With r2SCAN ΔSCF on r2SCAN+rVV10 geometries, we obtain for a C atom (bonded to O and Ru, and to Cu of the surface; one of 2 alike) of intact adsorbed tricarbonyl(1,3-cyclohexadiene)ruthenium on clean Cu(111) (surface concentration Γ = 1.14 nm⁻²) (remark: not checked against measurements; partly dissociated, with a bond stretched by over 18%; at best metastable, as a reacted form is lower) an initial-state part of the C 1s shift (relative to C bonded to O and Ru in gaseous Ru(chd)(CO)3, after adding the adsorbate-free surface's work function) of 0.55 eV and a final-state (screening) part of the C 1s shift (relative to C bonded to O and Ru in gaseous Ru(chd)(CO)3, after adding the adsorbate-free surface's work function) of -2.83 eV.

Calculations on a C atom (in C3H9Si; bonded to 3 H and Si; one of 3 alike) of the adsorbed product of the step O-H* + SiMe3(NMe2) → O-SiMe3* + HNMe2 on Si(100)(2×1) with 0.5 ML OH and 0.5 ML H paired on each dimer, with OH confined to one side of the row (surface concentration Γ = 0.85 nm⁻²) with r2SCAN ΔSCF on r2SCAN+rVV10 geometries (remark: not checked against measurements; the surface is metastable, as it has a lower form; the product may have lower forms) yield an initial-state contribution to the C 1s core-level shift relative to C bonded to 3 H and Si in gas-phase SiMe3(NMe2) of 0.12 eV.

Calculations on a C atom (in C11H10Co2O5; bonded to H, C and 2 Co) of the adsorbed product of the step CCTBA → CO* + C11H10Co2O5* (CCTBA dissociates at its Co-C bond) on clean Ir(111) (surface concentration Γ = 0.98 nm⁻²) with r2SCAN ΔSCF on r2SCAN+rVV10 geometries (remark: not checked against measurements; the product may have lower forms) yield an initial-state part of the C 1s shift (relative to C bonded to H, C and 2 Co in gaseous CCTBA, after adding the adsorbate-free surface's work function) of 0.69 eV.